Simulation summary

Within r²SCAN, Mg8Au6Al (R-3) is found to have an electric field gradient (EFG) V_zz at aluminum nuclei of 3.50 ×10²¹ V/m², an asymmetry parameter η of the Al EFG tensor of 0.00, a magnitude of C_Q(Al) of 12.4 MHz and a highest ν_NQR(Al) of 3.73 MHz. Within r2SCAN+rVV10, Tl2GeIBrCl2 (I4mm) is found to have an electric field gradient (EFG) V_zz at chlorine nuclei of 11.8 ×10²¹ V/m², an asymmetry parameter η of the Cl EFG tensor of 0.12, a magnitude of C_Q(Cl) of 23.3 MHz and a highest ν_NQR(Cl) of 11.7 MHz. Within r²SCAN, Au4In (P21/c) is found to have an electric field gradient (EFG) V_zz at indium nuclei of 26.7 ×10²¹ V/m², an asymmetry parameter η of the In EFG tensor of 0.09, a magnitude of C_Q(In) of 499 MHz and a highest ν_NQR(In) of 83.1 MHz. Within r2SCAN+U+rVV10, NiMn5O12 (C2/m) is found to have an electric field gradient (EFG) V_zz at nickel nuclei of -3.55 ×10²¹ V/m², an asymmetry parameter η of the Ni EFG tensor of 0.00, a magnitude of C_Q(Ni) of 13.9 MHz and a highest ν_NQR(Ni) of 6.96 MHz. Within r²SCAN, Ca5Pd2Pt (I4/mcm) is found to have an electric field gradient (EFG) V_zz at palladium nuclei of -7.84 ×10²¹ V/m², an asymmetry parameter η of the Pd EFG tensor of 0.25, a magnitude of C_Q(Pd) of 125 MHz and a highest ν_NQR(Pd) of 37.1 MHz. Within r2SCAN+rVV10, Rb5TlS4 (Pmmn) is found to have an electric field gradient (EFG) V_zz at thallium nuclei of 4.06 ×10²¹ V/m² and an asymmetry parameter η of the Tl EFG tensor of 0.59. Within r²SCAN, Cs3SrPb2F9 (P-3m1) is found to have an electric field gradient (EFG) V_zz at strontium nuclei of 0.006 ×10²¹ V/m², an asymmetry parameter η of the Sr EFG tensor of 0.00, a magnitude of C_Q(Sr) of 0.046 MHz, a highest ν_NQR(Sr) of 0.008 MHz, an electric field gradient (EFG) V_zz at lead nuclei of 0.029 ×10²¹ V/m² and an asymmetry parameter η of the Pb EFG tensor of 0.00. Within r²SCAN, Na2AlUS5 (Cmc21) is found to have an electric field gradient (EFG) V_zz at aluminum nuclei of -3.43 ×10²¹ V/m², an asymmetry parameter η of the Al EFG tensor of 0.28, a magnitude of C_Q(Al) of 12.2 MHz and a highest ν_NQR(Al) of 3.60 MHz. Within r²SCAN, CuAu6In (Amm2) is found to have an electric field gradient (EFG) V_zz at copper nuclei of 1.46 ×10²¹ V/m², an asymmetry parameter η of the Cu EFG tensor of 0.41, a magnitude of C_Q(Cu) of 7.77 MHz, a highest ν_NQR(Cu) of 3.99 MHz, an electric field gradient (EFG) V_zz at indium nuclei of -1.39 ×10²¹ V/m² and an asymmetry parameter η of the In EFG tensor of 0.61. Within r2SCAN+rVV10, Nb4SiTe4 (Pbam) is found to have an electric field gradient (EFG) V_zz at silicon nuclei of 3.14 ×10²¹ V/m² and an asymmetry parameter η of the Si EFG tensor of 0.08. Within r²SCAN, FeGeOSe (Pca21) is found to have an electric field gradient (EFG) V_zz at iron nuclei of 11.8 ×10²¹ V/m², an asymmetry parameter η of the Fe EFG tensor of 0.53, an electric field gradient (EFG) V_zz at germanium nuclei of -12.7 ×10²¹ V/m², an asymmetry parameter η of the Ge EFG tensor of 0.61, a magnitude of C_Q(Ge) of 60.1 MHz and a highest ν_NQR(Ge) of 9.70 MHz. BaLaCuTeSeS (Pnma) was studied in r2SCAN+rVV10, where its electric field gradient (EFG) V_zz at tellurium nuclei equals 7.97 ×10²¹ V/m², its asymmetry parameter η of the Te EFG tensor equals 0.55, its electric field gradient (EFG) V_zz at selenium nuclei equals 7.25 ×10²¹ V/m², its asymmetry parameter η of the Se EFG tensor equals 0.43, its electric field gradient (EFG) V_zz at sulfur nuclei equals 6.35 ×10²¹ V/m² and its asymmetry parameter η of the S EFG tensor equals 0.25. Within r²SCAN, NaLiY2S4 (Imma) is found to have an electric field gradient (EFG) V_zz at sodium nuclei of 0.043 ×10²¹ V/m², an asymmetry parameter η of the Na EFG tensor of 0.28, a magnitude of C_Q(Na) of 0.109 MHz, a highest ν_NQR(Na) of 0.055 MHz, an electric field gradient (EFG) V_zz at lithium nuclei of -0.008 ×10²¹ V/m² and an asymmetry parameter η of the Li EFG tensor of 0.07. FrGaO2 (Ima2) was studied in r²SCAN, where its electric field gradient (EFG) V_zz at francium nuclei equals 1.54 ×10²¹ V/m², its asymmetry parameter η of the Fr EFG tensor equals 0.90, its electric field gradient (EFG) V_zz at gallium nuclei equals -0.30 ×10²¹ V/m², its asymmetry parameter η of the Ga EFG tensor equals 0.10, its magnitude of C_Q(Ga) equals 1.25 MHz and its highest ν_NQR(Ga) equals 0.626 MHz. NaBaAsS3 (P21/c) was studied in r2SCAN+rVV10, where its electric field gradient (EFG) V_zz at sodium nuclei equals -1.18 ×10²¹ V/m², its asymmetry parameter η of the Na EFG tensor equals 0.77, its magnitude of C_Q(Na) equals 2.98 MHz, its highest ν_NQR(Na) equals 1.63 MHz, its electric field gradient (EFG) V_zz at barium nuclei equals -2.41 ×10²¹ V/m² and its asymmetry parameter η of the Ba EFG tensor equals 0.27. sillenite-type Bi12SiO20 was studied in r²SCAN, where its electric field gradient (EFG) V_zz at bismuth nuclei equals -55.0 ×10²¹ V/m², its asymmetry parameter η of the Bi EFG tensor equals 0.43, its magnitude of C_Q(Bi) equals 561 MHz, its highest ν_NQR(Bi) equals 92.2 MHz and its electric field gradient (EFG) V_zz at silicon nuclei equals 0.00 ×10²¹ V/m².